Computed values

Formula; System; Method; Remark; Result
HF2⁻-mediated Ge–O bond scission in the SiGe model cluster GeH2(SiH3)-OH in water; 3 additional explicit water molecules, 1 M etchant, associative mechanism; LC-ωPBE-D3(BJ)/SMD//B3LYP-D4; this method missed its lab check; "Gibbs energy barrier at 25 °C (largest rise from the reactants or any minimum reached first) 52.5 kJ/mol; log10 of the Eyring rate per bond in s⁻¹ (25 °C, 1 mol/L of etchant) 3.6"
Si–N bond cleavage in Si(NH2)3-NHSi(CH3)3 (a cluster model of SiCN) by H3PO4 in aqueous solution; 3 additional explicit water molecules, 1 M etchant, associative mechanism; PBE0-D3(BJ)/SMD//B3LYP-D4; "this method missed its lab check; probably overstates the barrier, as another protonated group would leave first; ωB97M-V's Si-N barriers are far below those from measured etch rates"; "Gibbs energy barrier at 25 °C (largest rise from the reactants or any minimum reached first) 48.8 kJ/mol; log10 of the Eyring rate per bond in s⁻¹ (25 °C, 1 mol/L of etchant) 4.2"
the aqueous cleavage of the Si-Ge bond of SiH2F-GeH3 (a cluster model of SiGe) by OH⁻; 3 further explicit waters, etchant at 1 mol/L, associative path; ωB97M-V/C-PCM//B3LYP-D4; "this method missed its lab check; rough, as its top isn't a saddle; ωB97M-V's barriers for Ge and SiGe are far above those from measured etch rates"; "Gibbs energy barrier at 25 °C (largest rise from the reactants or any minimum reached first) 44.5 kJ/mol; log10 of the Eyring rate per bond in s⁻¹ (25 °C, 1 mol/L of etchant) 5.0"
aqueous oxidation of the Si-Si bond of SiH3-SiH3 (a cluster model of silicon) by H2O2 with H3O⁺; 3 more explicit waters, c(etchant) = 1 mol/L, etchant preassembled, oxidation in one step; PBE0-D3(BJ)/SMD//B3LYP-D4; this method missed its lab check; "Gibbs energy barrier at 25 °C (largest rise from the reactants or any minimum reached first) 116.4 kJ/mol; log10 of the Eyring rate per bond in s⁻¹ (25 °C, 1 mol/L of preassociated etchant) -7.6"
the aqueous cleavage of the Si-O bond of Si(OSiH3)F2-OSiH3 (a cluster model of SiO2) by HF2⁻; 3 further explicit waters, etchant at 1 mol/L, a second alternative to the lowest path found, associative path; r2SCAN-D4/SMD//B3LYP-D4; this method missed its lab check; Gibbs energy barrier at 25 °C (largest rise from the reactants or any minimum reached first) 23.2 kJ/mol
aqueous oxidation of the Si-H bond of Si(OSiH3)(SiH3)2-H (a cluster model of silicon's native oxide) by peracetic acid; explicit solvation by 3 further H2O, 1 mol/L etchant, a pathway other than the lowest identified, oxidation proceeding in one step; PBE0-D3(BJ)/SMD//B3LYP-D4; this method missed its lab check; Gibbs energy barrier at 25 °C (largest rise from the reactants or any minimum reached first) 110.1 kJ/mol
the aqueous cleavage of the Si-N bond of Si(NHSiH3)2F-NHSiH3 (a cluster model of silicon nitride) by OH⁻; 3 further explicit waters, etchant at 1 mol/L, associative path; ωB97M-V/C-PCM//B3LYP-D4; "this method missed its lab check; ωB97M-V's Si-N barriers are far below those from measured etch rates"; "Gibbs energy barrier at 25 °C (largest rise from the reactants or any minimum reached first) 48.0 kJ/mol; log10 of the Eyring rate per bond in s⁻¹ (25 °C, 1 mol/L of etchant) 4.4"
aqueous oxidation of the Si-Si bond of SiH3-SiH3 (a cluster model of silicon) by H2O2; stepwise oxidation mechanism, 3 additional explicit waters, etchant concentration 1 mol/L; PBE0-D3(BJ)/SMD//B3LYP-D4; this method missed its lab check; "Gibbs energy barrier at 25 °C (largest rise from the reactants or any minimum reached first) 122.2 kJ/mol; log10 of the Eyring rate per bond in s⁻¹ (25 °C, 1 mol/L of etchant) -8.6"